Calculated properties

| Crystal | Space group | Case | Functional | Remark | ω_max(Γ) [cm^-1] |
|---|---|---|---|---|---|
| B1 hafnium nitride | - | (001)-plane biaxial strain: -2.4% | PBE | without LO-TO splitting | 558 |
| ordered GaAs0.875P0.125 | P3m1 | (0001)-plane biaxial strain: -0.8% | GFN1-xTB (tight binding) | without LO-TO splitting | 319 |